Simulation summary

crystal & space group & case & method & remark & result \\
\hline
InSb-IV & Cmcm, #63 & substitutional Na on the In site ($\mathrm{Na_{In}}$) (site 1 of 2), 1-in-12 replacement & HSE06 & doubtful & density of states N(E) averaged over approximately E$_F$ ± 0.4 eV 0.304 states/eV per atom \\
cubic Sr$_3$LaFe$_4$O$_{12}$ & Im-3m, #229 & neutral interstitial C ($\mathrm{C_{i}}$), cell size N$_{atoms}$ = 40 & PBEsol & - & density of states N(E) averaged over approximately E$_F$ ± 0.4 eV 0.364 states/eV per atom; spin polarization P close to the Fermi level -49.74 %; largest local magnetic moment (spin contribution) 2.823 μ_B \\
MgPt4Zn3 & I4/mmm & Cd substituting for Zn (next to 4 Mg and 8 Pt), 1 in 15 & HSE06 & - & density of states N(E) averaged over approximately E$_F$ ± 0.4 eV 0.189 states/eV per atom \\
rhombohedral LaYBi$_2$ & R-3m, #166 & - & LDA & - & density of states N(E) averaged over approximately E$_F$ ± 0.4 eV 0.195 states/eV per atom \\